At the DD-PBE0 on HSE06 geometries level, O on C's site next to interstitial O in 4H-SiC (space group P63mc) (4H polytype, charge +1, spin 1/2, on the hexagonal site of C, about Cs symmetry, nucleus: Si with 4 C at 1.86 to 1.89 Å, 2.97 Å from the atom with the most spin, mean of 2 alike) (remark: this charge is never the stable one) shows a Voronoi spin population of the atom of 0.017 electrons.
At the rev-vdW-DF2 level, one O atom adsorbed on bare β-Mo<sub>2</sub>N-type tetragonal W<sub>2</sub>N(001) (remark: the same calculation in r2SCAN+rVV10 missed its lab check on barriers; the surface is metastable, as it has a lower form) shows a lowest hopping diffusion barrier of 0.510 eV and a hopping diffusion barrier along the second easiest direction of 0.649 eV.
At the r2SCAN + Boltzmann transport with a constant mean free path level, CsCl-type IrGa (r2SCAN structure) (remark: not checked against measurements) shows an orbital magnetoresistance with the field perpendicular to the current (three-axis average, field × mean free path = 100 T nm) of 1.7 %, an orbital magnetoresistance with the field perpendicular to the current (three-axis average, field × mean free path = 1000 T nm) of 47 %, a longitudinal orbital magnetoresistance Δρ/ρ at Bℓ = 100 T nm, averaged over three axes of 0.87 % and a longitudinal orbital magnetoresistance Δρ/ρ at Bℓ = 1000 T nm, averaged over three axes of 9.6 %.
According to r2SCAN with HSE06 band edges, interstitial Al (Al<sub>i</sub>) in zincblende GaAs (space group F-43m, cubic) (in the growth that favours it most, with chemical potentials relative to the elements of -0.34 eV for Al) (remark: a lower state may be missing; not checked against measurements) has a formation energy at the VBM for charge state +2 of 2.12 eV.